Computed values

1. NaCu2NbS4 in Ama2, orthorhombic: r²SCAN+rVV10 heat of formation -0.86 eV/atom